Calculated properties

Within HISS, InAlSSe (Pm) is found to have a calculated band gap of 2.19 eV.
cubic perovskite CsTaO3 was studied in HSE06, where its calculated band gap equals 3.07 eV.
Within DD-RSH-CAM, ScIn2GaN4 (C2/m) (-1.5% biaxial strain in the (010) plane) is found to have a calculated band gap of 2.12 eV.
Ti2IrSi2 (P4/mbm) was studied in LDA, where its calculated band gap equals 0.00 eV.
PtMo2S3Se3 (P3m1) was studied in HSE06, where its calculated band gap equals 0.00 eV.
Within PBEsol+DMFT, Cr5NiPt2N2 (I4/mmm) is found to have a calculated band gap of 0.00 eV.
α-AlF3 (R-3c) was studied in HSE06, where its calculated band gap equals 10.47 eV. In experiments on it, the band gap is 11.0 eV (approximate value).
Within HSE06, KAgGeCl6 (F-43m) is found to have a calculated band gap of 3.21 eV.
Within HSE06, Ba3SrBi2In2S10 (Cm) is found to have a calculated band gap of 2.30 eV.
Within HSE06, InNbO4 (C2/m) is found to have a calculated band gap of 5.06 eV.
V2Ru (P4/mmm) was studied in PBEsol, where its calculated band gap equals 0.00 eV.
Within r2SCAN, ScGaAl2N4 (Pmm2) is found to have a calculated band gap of 3.08 eV.